First-principles data

Ge₃Ni₇ (C2/c) by DFT (r2SCAN) -> magnetic moment 0.00 μB/atom
Au₂Se₇Sr₈ (R-3m) by hybrid DFT (HSE06) -> calculated least direct gap 1.64 eV, calculated band gap with spin-orbit coupling 0.76 eV
BeKRbSe₄Si (F222) by hybrid DFT (HSE06) -> calculated least direct gap 3.74 eV
ordered AlAs₀.₄₃₇₅P₀.₅₆₂₅ (P2/m) by DFT (r2SCAN) -> formation energy -0.65 eV/atom
AlNO₃ReZn (P-4m2) by DFT (r2SCAN) -> density 7.92 g/cm³, energy above competing phases -28 meV/atom, cohesive energy 5.61 eV/atom
O₁₂Sc₆W(0001) surface (R-3) by r2SCAN+rVV10 -> semilocal electron affinity 3.44 eV, semilocal ionisation energy 7.06 eV
Mg15AlTe8Se8 (Cm) by HSEsol -> magnetic moment 0.00 μB/atom
ordered In₀.₂Al₀.₈N(120) surface (I-4) by DFT (r2SCAN) -> surface energy 2.26 J/m2
Ba₄Bi₄Ti (C2/c) by hybrid DFT (HSE06) -> calculated band gap 1.16 eV
CoLa₃ (Pnma) by DFT (r2SCAN) -> density 6.59 g/cm³, cohesive energy 4.15 eV/atom, states at Fermi level 0.944 per eV per atom
NbO₆Sr₂Tl (P2₁/c) by DFT (r2SCAN) -> magnetic moment 0.00 μB/atom
GaS₃SiY₅ (Cm) by DFT (r2SCAN) -> density 4.62 g/cm³, energy above competing phases 39 meV/atom, cohesive energy 5.41 eV/atom, states at Fermi level 0.23 per eV per atom
CZnZr₂(0001) surface (P6₃/mmc) by DFT (r2SCAN) -> surface energy 1.50 J/m2
MnSi₂ (Fddd) by DFT (r2SCAN) -> magnetic moment 0.00 μB/atom
Ir₄Ni₈O₃₂PdPt₃ (Pmm2) by DFT (r2SCAN) -> density 8.53 g/cm³, energy above competing phases 29 meV/atom, cohesive energy 4.53 eV/atom, states at Fermi level 0.41 per eV per atom
Al₂Mg₂₅O₂₈(10-14) surface (R-3m) by DFT (r2SCAN) (remark: may be polar) -> surface energy 1.76 J/m2
Zn23PdO24 (C2/m) by DFT (r2SCAN) -> calculated band gap 0.51 eV
K2S2 (Cmce) by r2SCAN+rVV10 -> magnetic moment 0.00 μB/atom
BaCaF₂H₄Sr (I4mm) by DFT (r2SCAN) -> magnetic moment 0.00 μB/atom
GaIS₃Zn₂ (Pnma), phosphorus-on-sulfur substitution (PS) by r2SCAN, against HSE06's band edges -> defect's donor level, below the conduction-band bottom 2.28 eV, dopant acceptor level above the valence-band top 1.29 eV, defect's deepest level, from the nearer band edge 1.29 eV
Al₂O₄V (Pnma) by r2SCAN+U -> bulk modulus 166 GPa
α-PbO (P4/nmm) by a search for hops corrected in HSE06 (with a learned potential, which alone relaxed some or all structures) (remark: here with no correction for the supercell's size) -> migration barrier for O by vacancies along the easiest path, by HSE06 0.41 eV
TaReO6 (P21), (010) surface by DFT (r2SCAN) (remark: may be polar) -> surface energy 0.69 J/m2
Al₂Au₂Ru (I4/mmm) by DFT (r2SCAN) -> volume 15.0 Å³/atom
Ir₄Tl₂Y₃ (I4/mmm) by DFT (r2SCAN) -> density 12.75 g/cm³, cohesive energy 5.42 eV/atom, states at Fermi level 0.406 per eV per atom
ordered Cd₀.₇₅Zn₀.₂₅Te (I-42m) by r2SCAN+rVV10 -> formation energy -0.52 eV/atom
Ga₅Li₆N₇ (R3m) by DFT (r2SCAN) -> density 4.59 g/cm³, energy above competing phases 66 meV/atom, cohesive energy 3.77 eV/atom
MgAlB4 (P6/mmm) by RPA on RPBE's orbitals, for r2SCAN+rVV10's lowest face -> surface energy by the RPA 2.00 J/m²
CuNi₄Zr (F-43m) by DFT (r2SCAN) -> mean energy of a set of vacancies 1.96 eV
PtSnTe (Pbca) by BEEF-vdW -> density 9.77 g/cm³, energy above competing phases -49 meV/atom, states at Fermi level 0.14 per eV per atom
C₁₈GeSi₁₇(010) surface (Pm), against: water by band alignment (HSE06, as a correction to r2SCAN+rVV10) -> margin for making hydrogen at pH 7 by HSE06 0.81 eV, margin for making oxygen at pH 7 by HSE06 0.99 eV, limiting margin for splitting neutral water by HSE06 at the most stable face 0.81 eV
half-Heusler HfIrAs (F-43m) by hybrid DFT (HSE06) -> calculated least direct gap 0.18 eV, calculated band gap with spin-orbit coupling 0.00 eV